r2SCAN gives He migration by the interstitial mechanism in Ti (space group P63/mmc) (at the highest saddle for diffusion in three dimensions, He next to 4 Ti) a vibrational quantum of He for the lower of two modes orthogonal to the reaction coordinate (rigid host) of 48 meV and a higher vibrational energy ħω of He perpendicular to the migration path (host atoms fixed) of 49 meV.